When indium replacing silicon (InSi) (next to 3 Mo, 5 Si and 2 W) in orthorhombic W2MoSi6 (space group Fmmm) (1/18 substitution) is calculated with PET-OMAD-S (machine-learned potential), the substitution energy is 2.26 eV. When the (100) surface of monoclinic Fe5Ni2 (space group C2/m) (4.1 Å thick) is calculated with PBEsol, the surface energy is 2.62 J/m².